Relaxed structures from a DFT study of interstitial B at the Si core of the basal 90° Shockley partial in SiC (P63mc)

They can include metastable forms and reference structures, such as a clean host or a free molecule. Learned potentials proposed many of the starting structures, and made any amorphous part.

The defect in the dipole's cell (BC448Si448, charge +2, net moment 1 μB), relaxed in r2SCAN:
897
Lattice="19.5304 -20.1947 -1.4829 17.7455 20.1947 1.5496 0 0 12.3107" pbc="T T T"
C 7.012 -2.981 -0.084
Si 5.335 -2.254 -0.101
C 19.116 -17.967 -0.02
Si 20.914 -17.343 -0.026
C 15.698 -15.419 -0.001
C 20.99 -15.449 -0.004
Si 17.474 -14.796 0.001
Si 22.782 -14.827 0
C 17.503 -12.904 0.018
C 22.817 -12.92 0.024
Si 15.74 -12.271 0.021
Si 21.044 -12.287 0.023
Si 26.39 -12.318 0.046
C 10.428 -10.416 0.026
C 15.736 -10.394 0.036
C 21.051 -10.39 0.04
Si 13.962 -9.776 0.036
Si 19.27 -9.76 0.041
Si 24.617 -9.752 0.048
C 8.646 -7.954 0.005
Si 10.418 -7.357 0.038
C 31.809 -5.308 0.032
Si 6.935 -4.854 -0.032
C 33.745 -2.81 0.006
C 28.182 -2.592 0.02
Si 31.989 -2.142 0.005
C 26.399 -10.395 0.051
C 13.938 -7.9 0.052
C 19.246 -7.863 0.058
C 24.613 -7.83 0.059
C 29.971 -7.816 0.054
Si 15.692 -7.258 0.059
Si 21.015 -7.235 0.062
Si 26.395 -7.186 0.066
C 10.41 -5.509 0.061
C 15.639 -5.375 0.081
C 20.961 -5.341 0.078
C 26.383 -5.255 0.075
Si 12.135 -4.818 0.083
Si 17.384 -4.728 0.083
Si 22.723 -4.7 0.086
Si 28.177 -4.57 0.052
C 12.081 -2.934 0.129
C 17.27 -2.836 0.103
C 22.608 -2.803 0.106
Si 15.473 -2.218 0.117
Si 20.777 -2.19 0.103
Si 26.249 -2.09 0.117
C 15.249 -0.333 0.143
C 20.578 -0.306 0.113
Si 18.761 0.324 0.113
Si 24.067 0.375 0.14
Si 10.318 -2.408 0.155
C 25.922 -0.228 0.217
Si 13.422 0.28 0.193
C 9.896 -0.574 0.451
C 8.309 -0.559 1.101
Si 7.89 -2.392 1.442
C 2.936 -0.318 1.42
C 29.68 -0.194 1.402
Si 4.765 0.293 1.369
C 4.943 2.184 1.433
Si 6.782 2.767 1.44
Si 18.26 -17.328 1.521
C 23.662 -15.47 1.534
C 18.335 -15.438 1.537
Si 14.842 -14.769 1.541
Si 20.118 -14.81 1.538
Si 7.765 -7.351 1.538
C 7.778 -5.497 1.521
C 4.439 -2.877 1.45
C 31.009 -2.754 1.549
Si 2.717 -2.214 1.456
Si 34.682 -2.182 1.543
Si 29.228 -2.052 1.537
C 34.904 -0.289 1.525
Si 36.705 0.336 1.521
Si 31.47 0.397 1.485
C 31.605 2.283 1.528
Si 33.383 2.892 1.534
C 6.824 4.678 1.495
Si 10.43 10.436 1.545
C 15.799 12.313 1.533
C 21.099 12.281 1.535
Si 17.586 12.932 1.53
Si 22.871 12.886 1.535
Si 12.245 12.979 1.531
C 17.645 14.825 1.511
C 22.908 14.762 1.513
Si 14.106 15.487 1.511
Si 19.438 15.452 1.504
C 19.558 17.349 1.475
Si 17.818 17.997 1.479
C 14.86 -12.89 1.557
C 20.154 -12.911 1.558
C 25.49 -12.944 1.577
Si 13.095 -12.266 1.559
Si 18.386 -12.28 1.56
Si 23.714 -12.297 1.568
C 13.087 -10.404 1.572
C 18.388 -10.393 1.577
C 23.725 -10.389 1.582
Si 11.312 -9.805 1.569
Si 16.612 -9.763 1.578
Si 21.94 -9.757 1.582
Si 27.291 -9.75 1.593
C 11.299 -7.946 1.578
C 16.584 -7.874 1.595
C 21.925 -7.851 1.597
C 27.295 -7.817 1.598
Si 13.05 -7.297 1.593
Si 18.346 -7.243 1.599
Si 23.701 -7.214 1.601
Si 29.078 -7.17 1.594
C 13.015 -5.424 1.617
C 18.288 -5.356 1.618
C 23.662 -5.311 1.615
C 29.092 -5.229 1.581
Si 9.54 -4.918 1.601
Si 14.746 -4.752 1.625
Si 20.042 -4.717 1.62
Si 25.438 -4.65 1.622
Si 30.931 -4.657 1.573
C 19.924 -2.823 1.636
C 25.356 -2.746 1.64
Si 18.113 -2.202 1.642
Si 23.484 -2.162 1.641
Si 21.42 0.34 1.648
C 10.51 2.087 1.647
C 15.936 2.204 1.641
C 21.254 2.227 1.625
C 26.444 2.382 1.623
Si 12.302 2.771 1.644
Si 17.696 2.84 1.628
Si 22.988 2.876 1.624
Si 28.173 3.04 1.557
C 12.237 4.675 1.601
C 17.614 4.727 1.602
C 22.926 4.755 1.596
C 28.184 4.877 1.555
Si 8.629 5.287 1.561
Si 14.02 5.334 1.598
Si 19.377 5.367 1.596
Si 24.667 5.424 1.586
Si 29.955 5.462 1.555
C 8.638 7.222 1.555
C 13.992 7.243 1.576
C 19.34 7.258 1.577
C 24.647 7.292 1.573
C 29.956 7.324 1.567
Si 12.205 7.866 1.568
Si 17.558 7.881 1.574
Si 22.87 7.892 1.574
Si 28.181 7.925 1.568
C 12.206 9.784 1.551
C 17.55 9.772 1.556
C 22.857 9.762 1.56
Si 15.777 10.409 1.551
Si 21.089 10.396 1.554
Si 26.396 10.379 1.565
C 9.557 -3.088 1.665
C 14.646 -2.859 1.654
Si 12.862 -2.259 1.677
C 17.913 -0.317 1.651
C 23.244 -0.282 1.667
Si 16.098 0.311 1.671
C 12.574 -0.376 1.759
Si 26.665 0.545 1.849
Si 10.703 0.186 1.89
Si 7.495 0.207 2.748
C 5.623 -0.36 2.879
Si 28.851 0.563 2.87
Si 6.935 -4.854 3.046
C 7.012 -2.981 2.994
Si 5.335 -2.254 2.977
C 32.256 -0.258 3.035
Si 2.084 0.322 2.97
C 7.688 2.106 2.969
C 2.249 2.214 2.99
Si 4.063 2.826 2.981
Si 5.934 5.332 3.035
C 20.289 14.807 3.048
Si 22.072 15.421 3.043
Si 16.783 15.466 3.047
C 16.901 17.364 3.025
C 19.112 -17.967 3.057
Si 20.912 -17.344 3.051
C 15.695 -15.42 3.076
C 20.989 -15.45 3.073
Si 17.471 -14.797 3.078
Si 22.782 -14.827 3.077
C 17.502 -12.905 3.096
C 22.817 -12.92 3.101
Si 15.74 -12.272 3.098
Si 21.044 -12.287 3.1
Si 26.39 -12.316 3.123
C 10.428 -10.418 3.105
C 15.735 -10.395 3.114
C 21.051 -10.39 3.117
C 26.399 -10.394 3.128
Si 13.962 -9.777 3.114
Si 19.27 -9.76 3.119
Si 24.618 -9.751 3.124
C 8.646 -7.955 3.083
C 13.938 -7.9 3.13
C 19.246 -7.863 3.135
C 24.613 -7.83 3.136
C 29.971 -7.817 3.132
Si 10.418 -7.357 3.116
Si 15.691 -7.258 3.137
Si 21.016 -7.234 3.138
Si 26.395 -7.182 3.138
C 10.41 -5.509 3.139
C 26.381 -5.256 3.147
C 31.81 -5.309 3.115
Si 28.177 -4.574 3.119
C 33.74 -2.807 3.086
C 28.17 -2.595 3.094
Si 31.979 -2.145 3.081
Si 34.059 0.355 3.056
C 34.218 2.244 3.07
C 29.02 2.405 3.067
Si 9.546 2.693 3.138
Si 30.783 2.956 3.07
C 9.53 4.629 3.117
C 14.935 4.713 3.143
C 20.277 4.737 3.138
C 25.55 4.825 3.129
C 30.819 4.823 3.087
Si 11.321 5.298 3.131
Si 16.708 5.356 3.137
Si 22.03 5.382 3.132
Si 27.302 5.474 3.1
C 11.312 7.224 3.109
C 16.671 7.254 3.116
C 21.998 7.264 3.115
C 27.296 7.328 3.106
Si 9.532 7.865 3.094
Si 14.884 7.875 3.112
Si 20.219 7.884 3.113
Si 25.52 7.912 3.111
C 9.537 9.794 3.083
C 14.881 9.777 3.093
C 20.208 9.766 3.096
C 25.51 9.769 3.105
Si 13.106 10.42 3.088
Si 18.438 10.404 3.091
Si 23.737 10.385 3.097
C 13.124 12.336 3.073
C 18.457 12.3 3.072
C 23.738 12.256 3.079
Si 14.922 12.947 3.07
Si 20.235 12.918 3.07
C 14.975 14.844 3.053
C 15.639 -5.375 3.159
C 20.961 -5.34 3.154
Si 12.135 -4.818 3.16
Si 17.384 -4.728 3.16
Si 22.726 -4.698 3.156
C 12.081 -2.934 3.207
C 17.27 -2.835 3.179
C 22.613 -2.803 3.17
Si 10.318 -2.408 3.232
Si 15.473 -2.218 3.194
Si 20.779 -2.189 3.172
Si 26.223 -2.081 3.186
C 15.25 -0.333 3.22
C 20.568 -0.306 3.178
Si 18.758 0.324 3.183
Si 24.041 0.369 3.23
C 13.244 2.173 3.194
C 18.603 2.216 3.168
C 23.869 2.256 3.168
Si 15.016 2.82 3.176
Si 20.351 2.853 3.16
Si 25.571 2.968 3.157
C 25.842 -0.226 3.322
Si 13.422 0.28 3.27
C 9.896 -0.574 3.529
C 8.31 -0.559 4.179
Si 4.765 0.293 4.447
C 4.439 -2.877 4.528
Si 7.89 -2.392 4.52
Si 2.718 -2.214 4.534
C 2.938 -0.318 4.498
C 29.609 -0.179 4.456
Si 31.417 0.399 4.549
C 4.944 2.184 4.511
Si 6.783 2.767 4.517
C 18.018 19.892 4.54
Si 18.257 -17.328 4.597
C 23.662 -15.47 4.612
C 18.334 -15.438 4.614
Si 14.841 -14.769 4.617
Si 20.117 -14.81 4.615
C 14.859 -12.891 4.634
C 20.153 -12.912 4.635
Si 13.093 -12.269 4.636
Si 18.386 -12.281 4.637
Si 23.714 -12.297 4.645
C 13.087 -10.406 4.65
Si 11.312 -9.806 4.646
Si 7.766 -7.351 4.616
C 7.779 -5.497 4.599
C 30.994 -2.747 4.628
Si 34.676 -2.181 4.62
Si 29.207 -2.039 4.599
C 34.889 -0.288 4.596
Si 36.697 0.336 4.596
C 31.596 2.282 4.601
Si 33.374 2.889 4.609
Si 28.174 3.031 4.616
C 6.824 4.678 4.572
C 28.181 4.871 4.628
Si 8.629 5.287 4.638
Si 29.954 5.458 4.629
C 8.638 7.223 4.632
C 29.955 7.322 4.644
Si 12.205 7.867 4.646
Si 28.181 7.923 4.647
C 12.206 9.784 4.629
C 17.55 9.772 4.634
C 22.857 9.762 4.638
Si 10.43 10.44 4.622
Si 15.776 10.41 4.629
Si 21.089 10.396 4.632
Si 26.396 10.379 4.643
C 15.798 12.313 4.612
C 21.099 12.282 4.612
Si 17.586 12.932 4.608
Si 22.871 12.886 4.613
Si 12.242 12.979 4.611
C 17.644 14.826 4.589
C 22.908 14.762 4.59
Si 14.103 15.488 4.59
Si 19.438 15.452 4.582
C 19.558 17.349 4.553
Si 17.818 17.997 4.559
C 25.49 -12.944 4.654
C 18.388 -10.393 4.654
C 23.724 -10.389 4.659
Si 16.612 -9.763 4.656
Si 21.939 -9.758 4.659
Si 27.291 -9.75 4.669
C 11.3 -7.946 4.655
C 16.584 -7.874 4.673
C 21.923 -7.852 4.674
C 27.294 -7.816 4.674
Si 13.05 -7.297 4.67
Si 18.346 -7.243 4.676
Si 23.698 -7.216 4.676
Si 29.075 -7.167 4.668
C 13.015 -5.424 4.695
C 18.288 -5.355 4.695
C 23.656 -5.314 4.69
C 29.086 -5.224 4.664
Si 9.54 -4.918 4.679
Si 14.747 -4.751 4.702
Si 20.042 -4.716 4.695
Si 25.431 -4.657 4.685
Si 30.923 -4.651 4.651
C 9.557 -3.088 4.743
C 14.647 -2.859 4.732
C 19.924 -2.822 4.709
C 25.336 -2.76 4.71
Si 18.113 -2.201 4.717
Si 23.464 -2.164 4.711
C 17.913 -0.315 4.727
C 23.177 -0.287 4.734
Si 16.098 0.311 4.747
Si 21.386 0.338 4.72
C 10.51 2.087 4.724
C 15.935 2.204 4.718
C 21.243 2.228 4.703
C 26.437 2.378 4.697
Si 12.303 2.771 4.721
Si 17.695 2.84 4.704
Si 22.977 2.879 4.697
C 12.237 4.675 4.679
C 17.614 4.727 4.679
C 22.922 4.758 4.676
Si 14.02 5.334 4.676
Si 19.377 5.367 4.673
Si 24.663 5.428 4.666
C 13.992 7.243 4.653
C 19.34 7.258 4.654
C 24.645 7.294 4.654
Si 17.558 7.881 4.652
Si 22.869 7.893 4.652
Si 12.863 -2.259 4.755
C 12.575 -0.376 4.837
Si 26.604 0.535 4.911
Si 10.703 0.186 4.968
Si 7.495 0.207 5.826
C 5.623 -0.36 5.957
Si 2.082 0.322 6.045
Si 28.815 0.575 5.963
C 7.689 2.106 6.046
C 19.112 -17.967 6.133
Si 20.911 -17.344 6.128
C 20.989 -15.449 6.15
Si 6.935 -4.854 6.123
C 7.012 -2.981 6.072
Si 5.336 -2.254 6.054
C 32.235 -0.253 6.099
Si 34.046 0.357 6.127
C 2.248 2.214 6.067
C 34.213 2.245 6.146
C 29.018 2.409 6.134
Si 4.063 2.826 6.058
Si 30.781 2.957 6.142
Si 5.934 5.332 6.113
Si 14.921 12.948 6.148
Si 20.235 12.918 6.147
C 14.973 14.846 6.133
C 20.29 14.806 6.126
Si 22.072 15.421 6.121
Si 16.782 15.467 6.125
C 16.897 17.365 6.103
C 15.696 -15.417 6.154
Si 17.472 -14.795 6.156
Si 22.782 -14.827 6.154
C 17.502 -12.904 6.174
C 22.817 -12.921 6.178
Si 15.739 -12.272 6.175
Si 21.043 -12.287 6.177
Si 26.39 -12.317 6.2
C 10.428 -10.419 6.182
C 15.736 -10.395 6.191
C 21.051 -10.391 6.194
C 26.398 -10.395 6.205
Si 13.962 -9.777 6.191
Si 19.27 -9.76 6.196
Si 24.617 -9.753 6.201
C 8.646 -7.955 6.161
C 13.938 -7.9 6.207
C 19.245 -7.864 6.212
C 24.611 -7.831 6.214
C 29.969 -7.813 6.209
Si 10.418 -7.357 6.193
Si 15.692 -7.258 6.214
Si 21.013 -7.235 6.215
Si 26.393 -7.186 6.21
C 10.41 -5.509 6.217
C 15.64 -5.374 6.236
C 20.958 -5.342 6.231
C 26.376 -5.256 6.221
C 31.803 -5.303 6.196
Si 12.135 -4.818 6.238
Si 17.384 -4.727 6.238
Si 22.72 -4.702 6.23
Si 28.164 -4.561 6.19
C 22.599 -2.805 6.246
C 33.73 -2.804 6.165
C 28.15 -2.576 6.178
Si 20.769 -2.188 6.249
Si 26.196 -2.099 6.241
Si 31.967 -2.137 6.154
C 18.599 2.216 6.247
C 23.86 2.254 6.243
Si 9.546 2.693 6.216
Si 20.347 2.854 6.238
Si 25.565 2.965 6.221
C 9.53 4.629 6.195
C 14.935 4.713 6.22
C 20.275 4.737 6.217
C 25.55 4.817 6.21
C 30.817 4.822 6.164
Si 11.321 5.298 6.208
Si 16.708 5.356 6.215
Si 22.027 5.383 6.211
Si 27.305 5.462 6.178
C 11.311 7.224 6.187
C 16.671 7.254 6.194
C 21.996 7.265 6.194
C 27.297 7.319 6.185
Si 9.532 7.865 6.172
Si 14.884 7.875 6.189
Si 20.219 7.884 6.191
Si 25.521 7.91 6.19
C 9.537 9.794 6.161
C 14.881 9.777 6.171
C 20.207 9.766 6.174
C 25.511 9.767 6.183
Si 13.105 10.42 6.166
Si 18.438 10.404 6.169
Si 23.737 10.384 6.175
C 13.123 12.337 6.153
C 18.457 12.3 6.15
C 23.739 12.256 6.157
C 12.082 -2.934 6.284
C 17.272 -2.834 6.257
Si 10.318 -2.408 6.31
Si 15.474 -2.217 6.272
C 15.252 -0.332 6.298
C 20.555 -0.305 6.262
C 25.718 -0.266 6.329
Si 13.423 0.28 6.348
Si 18.751 0.325 6.265
Si 23.957 0.363 6.279
C 13.244 2.173 6.272
Si 15.016 2.82 6.254
C 9.896 -0.574 6.607
C 8.31 -0.559 7.257
Si 4.765 0.293 7.524
C 4.439 -2.877 7.606
Si 7.89 -2.392 7.597
Si 2.718 -2.214 7.611
C 2.937 -0.318 7.574
C 29.617 -0.126 7.555
Si 31.432 0.417 7.623
C 4.943 2.184 7.588
Si 6.782 2.767 7.595
C 6.824 4.678 7.65
C 19.557 17.349 7.63
Si 17.817 17.997 7.635
C 18.014 19.893 7.614
Si 18.261 -17.327 7.675
C 23.662 -15.47 7.689
C 18.336 -15.437 7.691
Si 14.843 -14.77 7.696
Si 20.119 -14.81 7.693
C 14.858 -12.892 7.712
C 20.154 -12.911 7.713
C 25.49 -12.944 7.732
Si 13.093 -12.269 7.713
Si 18.387 -12.28 7.715
Si 23.713 -12.298 7.722
C 13.087 -10.406 7.726
C 18.388 -10.392 7.731
C 23.723 -10.389 7.736
Si 11.312 -9.806 7.723
Si 16.612 -9.763 7.733
Si 21.938 -9.759 7.737
Si 27.289 -9.756 7.746
C 11.3 -7.946 7.733
Si 7.766 -7.351 7.693
Si 13.051 -7.297 7.748
Si 29.075 -7.189 7.746
C 7.779 -5.497 7.677
C 29.078 -5.207 7.739
Si 25.414 -4.675 7.749
Si 30.926 -4.638 7.732
C 30.974 -2.732 7.712
Si 34.675 -2.179 7.695
Si 29.205 -1.97 7.658
C 34.886 -0.286 7.667
Si 36.696 0.337 7.67
C 31.599 2.293 7.679
Si 33.378 2.895 7.686
Si 28.189 3.004 7.692
C 28.181 4.849 7.712
Si 8.629 5.287 7.716
Si 24.663 5.425 7.744
Si 29.953 5.451 7.707
C 8.638 7.222 7.71
C 13.992 7.243 7.731
C 19.339 7.258 7.733
C 24.645 7.291 7.732
C 29.954 7.316 7.723
Si 12.205 7.866 7.723
Si 17.558 7.881 7.73
Si 22.869 7.892 7.73
Si 28.181 7.921 7.724
C 12.205 9.785 7.707
C 17.55 9.772 7.711
C 22.857 9.762 7.716
Si 10.43 10.438 7.699
Si 15.777 10.41 7.707
Si 21.089 10.396 7.71
Si 26.397 10.379 7.721
C 15.799 12.313 7.689
C 21.1 12.281 7.69
Si 17.586 12.933 7.686
Si 22.872 12.886 7.691
Si 12.243 12.983 7.69
C 17.644 14.826 7.667
C 22.909 14.761 7.668
Si 14.1 15.492 7.668
Si 19.438 15.452 7.66
C 16.584 -7.874 7.75
C 21.92 -7.854 7.752
C 27.29 -7.817 7.752
Si 18.346 -7.243 7.754
Si 23.693 -7.222 7.752
C 13.016 -5.424 7.773
C 18.288 -5.355 7.773
C 23.648 -5.321 7.768
Si 9.54 -4.918 7.757
Si 14.747 -4.751 7.78
Si 20.042 -4.716 7.775
C 9.557 -3.088 7.821
C 14.648 -2.859 7.809
C 19.925 -2.822 7.792
C 25.303 -2.776 7.768
Si 12.863 -2.259 7.832
Si 18.113 -2.201 7.798
Si 23.432 -2.164 7.786
C 17.913 -0.315 7.81
C 23.171 -0.286 7.826
Si 16.097 0.311 7.828
Si 21.377 0.339 7.806
Si 26.45 0.512 7.801
C 10.511 2.087 7.802
C 15.935 2.204 7.797
C 21.242 2.228 7.782
C 26.451 2.344 7.767
Si 12.303 2.77 7.799
Si 17.695 2.84 7.784
Si 22.974 2.882 7.773
C 12.237 4.675 7.756
C 17.614 4.727 7.758
C 22.921 4.758 7.754
Si 14.02 5.334 7.754
Si 19.376 5.367 7.752
C 12.575 -0.376 7.914
Si 10.703 0.186 8.046
Si 7.495 0.207 8.904
C 5.623 -0.36 9.034
C 7.012 -2.981 9.149
Si 5.335 -2.254 9.132
Si 2.083 0.322 9.122
C 7.688 2.106 9.124
C 2.248 2.214 9.144
Si 4.063 2.826 9.136
C 19.114 -17.966 9.211
Si 20.913 -17.343 9.206
C 15.701 -15.414 9.233
C 20.99 -15.449 9.228
Si 17.476 -14.793 9.234
Si 22.782 -14.827 9.232
C 8.646 -7.955 9.238
Si 6.935 -4.854 9.201
C 33.734 -2.803 9.24
Si 31.975 -2.132 9.232
C 32.248 -0.245 9.178
Si 34.059 0.36 9.203
Si 28.988 0.556 9.173
C 34.218 2.248 9.223
C 29.016 2.388 9.236
Si 30.793 2.954 9.229
C 30.816 4.817 9.245
Si 5.934 5.331 9.19
Si 9.532 7.863 9.249
C 9.536 9.793 9.238
C 14.881 9.776 9.248
Si 13.106 10.42 9.243
Si 18.438 10.404 9.247
C 13.124 12.336 9.229
C 18.458 12.3 9.227
C 23.739 12.256 9.235
Si 14.922 12.948 9.225
Si 20.236 12.918 9.225
C 14.974 14.847 9.208
C 20.29 14.806 9.203
Si 22.072 15.421 9.198
Si 16.782 15.468 9.202
C 16.896 17.366 9.179
C 17.503 -12.903 9.251
C 22.817 -12.92 9.257
Si 15.74 -12.271 9.253
Si 21.044 -12.287 9.256
Si 26.39 -12.319 9.278
C 10.428 -10.418 9.259
C 15.736 -10.395 9.268
C 21.051 -10.391 9.273
C 26.398 -10.395 9.283
Si 13.962 -9.777 9.269
Si 19.27 -9.76 9.274
Si 24.614 -9.758 9.28
C 13.938 -7.9 9.285
C 19.245 -7.864 9.29
C 24.606 -7.833 9.292
C 29.97 -7.818 9.286
Si 10.418 -7.357 9.271
Si 15.692 -7.258 9.292
Si 21.014 -7.236 9.294
Si 26.385 -7.211 9.294
C 10.41 -5.509 9.294
C 15.64 -5.375 9.314
C 20.959 -5.342 9.311
C 26.356 -5.255 9.304
C 31.808 -5.305 9.266
Si 12.135 -4.818 9.315
Si 17.384 -4.728 9.316
Si 22.721 -4.703 9.315
Si 28.149 -4.731 9.281
C 17.271 -2.835 9.337
C 22.607 -2.805 9.336
Si 15.474 -2.218 9.35
Si 20.771 -2.189 9.335
Si 26.067 -2.2 9.331
C 28.079 -2.189 9.264
B 27.351 -0.518 9.293
Si 18.754 0.324 9.349
C 18.602 2.216 9.327
C 23.869 2.257 9.316
Si 9.546 2.693 9.293
Si 15.016 2.82 9.332
Si 20.349 2.854 9.319
Si 25.577 2.954 9.308
C 9.53 4.629 9.272
C 14.935 4.713 9.298
C 20.275 4.737 9.296
C 25.555 4.808 9.281
Si 11.321 5.297 9.286
Si 16.707 5.356 9.293
Si 22.027 5.382 9.29
Si 27.307 5.462 9.255
C 11.311 7.224 9.264
C 16.671 7.254 9.271
C 21.997 7.264 9.272
C 27.297 7.318 9.261
Si 14.884 7.875 9.267
Si 20.219 7.884 9.269
Si 25.521 7.91 9.267
C 20.208 9.766 9.252
C 25.511 9.767 9.26
Si 23.738 10.384 9.252
C 12.082 -2.934 9.362
Si 10.318 -2.408 9.388
C 15.251 -0.332 9.377
C 20.563 -0.305 9.351
C 25.752 -0.262 9.42
Si 13.423 0.28 9.426
Si 23.979 0.386 9.355
C 13.244 2.173 9.35
C 9.896 -0.574 9.684
C 8.31 -0.559 10.334
Si 4.765 0.293 10.602
C 4.439 -2.876 10.683
Si 7.89 -2.392 10.675
Si 2.718 -2.213 10.689
C 2.936 -0.318 10.652
C 34.895 -0.286 10.745
C 29.756 -0.151 10.713
Si 36.701 0.337 10.747
Si 31.515 0.414 10.75
C 4.943 2.184 10.666
Si 6.782 2.767 10.672
C 6.823 4.678 10.728
C 17.645 14.826 10.743
C 22.908 14.762 10.745
Si 14.104 15.492 10.744
Si 19.438 15.452 10.737
C 19.557 17.349 10.707
Si 17.817 17.998 10.712
C 18.014 19.893 10.689
Si 18.265 -17.326 10.755
C 23.662 -15.47 10.767
C 18.337 -15.436 10.77
Si 14.846 -14.766 10.775
Si 20.12 -14.809 10.771
C 14.86 -12.889 10.79
C 20.154 -12.911 10.791
C 25.49 -12.944 10.81
Si 13.095 -12.266 10.792
Si 18.387 -12.28 10.793
Si 23.714 -12.298 10.801
C 13.088 -10.404 10.804
C 18.388 -10.392 10.81
C 23.724 -10.389 10.816
Si 11.312 -9.805 10.801
Si 16.612 -9.763 10.811
Si 21.938 -9.759 10.815
Si 27.29 -9.756 10.827
C 11.3 -7.946 10.81
C 16.584 -7.874 10.828
C 21.922 -7.853 10.83
C 27.292 -7.818 10.831
Si 7.765 -7.351 10.771
Si 13.05 -7.297 10.825
Si 18.346 -7.244 10.832
Si 23.695 -7.22 10.837
Si 29.077 -7.192 10.825
C 7.779 -5.497 10.754
C 23.653 -5.318 10.85
C 29.085 -5.215 10.816
Si 9.54 -4.918 10.834
Si 30.935 -4.647 10.801
C 30.996 -2.746 10.777
Si 34.68 -2.18 10.772
Si 29.24 -1.984 10.81
C 31.616 2.295 10.767
C 26.461 2.355 10.836
Si 33.391 2.9 10.768
Si 28.185 3.028 10.783
C 12.237 4.675 10.834
C 17.614 4.727 10.836
C 22.925 4.755 10.83
C 28.185 4.864 10.789
Si 8.629 5.286 10.793
Si 14.02 5.334 10.832
Si 19.376 5.367 10.831
Si 24.667 5.422 10.82
Si 29.956 5.458 10.787
C 8.637 7.222 10.787
C 13.992 7.243 10.809
C 19.339 7.257 10.811
C 24.647 7.289 10.807
C 29.956 7.32 10.8
Si 12.205 7.865 10.801
Si 17.558 7.881 10.807
Si 22.87 7.891 10.807
Si 28.181 7.923 10.801
C 12.206 9.783 10.784
C 17.55 9.772 10.789
C 22.858 9.761 10.793
Si 10.431 10.434 10.777
Si 15.777 10.409 10.784
Si 21.089 10.395 10.787
Si 26.396 10.379 10.798
C 15.799 12.313 10.766
C 21.1 12.281 10.768
Si 17.587 12.932 10.763
Si 22.872 12.886 10.768
Si 12.245 12.98 10.764
C 13.015 -5.424 10.85
C 18.289 -5.356 10.851
Si 14.746 -4.751 10.858
Si 20.043 -4.717 10.854
Si 25.421 -4.67 10.874
C 9.557 -3.088 10.898
C 14.647 -2.859 10.887
C 19.925 -2.823 10.873
C 25.322 -2.766 10.906
Si 12.863 -2.259 10.91
Si 18.113 -2.202 10.877
Si 23.45 -2.164 10.885
C 17.914 -0.316 10.89
C 23.23 -0.284 10.906
Si 16.098 0.311 10.907
Si 21.406 0.34 10.889
C 10.51 2.086 10.88
C 15.936 2.204 10.875
C 21.252 2.227 10.86
Si 12.302 2.77 10.877
Si 17.696 2.84 10.862
Si 22.984 2.879 10.859
C 12.574 -0.376 10.992
Si 26.633 0.52 10.989
Si 10.703 0.186 11.123
Si 7.494 0.206 11.981
C 5.622 -0.36 12.112
Si 2.083 0.322 12.201
Si 28.981 0.586 12.19
C 7.688 2.106 12.202
C 2.249 2.214 12.223
Si 4.063 2.826 12.214
C 32.302 -0.259 12.281
Si 34.084 0.355 12.295
C 34.225 2.246 12.304
C 29.021 2.415 12.316
Si 30.799 2.964 12.31
C 30.82 4.826 12.323
Si 5.934 5.331 12.268
Si 27.306 5.47 12.334
C 11.311 7.224 12.342
C 16.671 7.254 12.349
C 21.998 7.263 12.348
C 27.297 7.324 12.338
Si 9.532 7.863 12.327
Si 14.884 7.875 12.345
Si 20.219 7.884 12.346
Si 25.521 7.911 12.343
C 9.537 9.793 12.316
C 14.881 9.776 12.326
C 20.208 9.766 12.329
C 25.511 9.768 12.338
Si 13.106 10.419 12.32
Si 18.439 10.404 12.324
Si 23.737 10.384 12.33
C 13.124 12.336 12.305
C 18.457 12.3 12.305
C 23.738 12.256 12.312
Si 14.923 12.947 12.302
Si 20.235 12.918 12.303
C 14.975 14.845 12.284
C 20.29 14.807 12.281
Si 22.072 15.421 12.276
Si 16.783 15.467 12.279
C 16.899 17.365 12.256
C 13.244 2.173 12.428
C 18.605 2.216 12.403
C 23.88 2.254 12.395
Si 9.546 2.693 12.371
Si 15.016 2.82 12.409
Si 20.354 2.853 12.396
Si 25.583 2.955 12.392
C 9.53 4.629 12.35
C 14.935 4.713 12.376
C 20.277 4.736 12.372
C 25.558 4.813 12.355
Si 11.321 5.298 12.364
Si 16.707 5.356 12.37
Si 22.03 5.381 12.367
C 18.015 19.893 13.769
